Calculated properties

r2SCAN gives HfPd$_2$ in Cmcm, #63 a resistivity times mean free path along worst axis of 55.2 ×10⁻¹⁶ Ω m².
r2SCAN+rVV10 gives La$_5$S$_6$ in C2/m, #12 a resistivity times mean free path along worst axis of 27.2 ×10⁻¹⁶ Ω m².